Zr3NiO in Cmcm, -0.5% [100] uniaxial strain
functional: PBEsol+DMFT
long-time d-shell moment in the paramagnet (maximum over sites): 0.043 μB
largest instantaneous d-electron local moment: 1.060 μB
quasiparticle mass renormalization: 1.058